rev-vdW-DF2//r2SCAN+rVV10 gives the reaction Cl* → Cl(g) (desorption of a radical) at a surface C atom on otherwise H-covered 4H-SiC(000-1) (a neighbouring C bears H, 0.98 nm² cell) (remark: not checked against measurements) a reaction energy for desorption of 3.79 eV. rev-vdW-DF2//r2SCAN+rVV10 gives the reaction H* → H(g) (desorption of a radical) at a surface As adatom on otherwise clean GaAs(111)B-2×2 (an adjacent As free of adsorbates, cell area 1.66 nm²) (remark: not checked against measurements; the surface rearranged as it relaxed) a reaction energy for desorption of 1.34 eV. ωB97M-V//r2SCAN+rVV10 predicts that the reaction SiH3* → SiH3(g) (desorption of a radical) at a surface C atom at a step's edge on otherwise H-covered 4H-SiC(0001) with bilayer steps (a neighbouring C bears H, 2.62 nm² cell) (remark: not checked against measurements) has a reaction energy for desorption of 3.79 eV. rev-vdW-DF2//r2SCAN+rVV10 gives the reaction C2H5* → C2H5(g) (desorption of a radical) at a surface N adatom on otherwise H-passivated GaN(0001) slab with the 2×2 N-adatom structure (co-adsorbed H on an adjacent Ga, slab supercell with 1.05 nm² surface area per side) (remark: not checked against measurements) a reaction energy for desorption of 3.94 eV. r2SCAN+rVV10 gives the reaction Cl* → Cl(g) (desorption of a radical) at a surface Al atom on H-terminated AlN(0001) apart from the reaction site (0.75 ML H coverage, H on an adjacent Al, 1.00 nm² surface cell) (remark: not checked against measurements) a reaction energy for desorption of 5.29 eV. rev-vdW-DF2//r2SCAN+rVV10 gives the reaction H* → H(g) (desorption of a radical) at a surface P atom on H-covered InP(001)-2×2 (one H per dimer, 1.39 nm² cell) (remark: not checked against measurements) a reaction energy for desorption of 3.36 eV.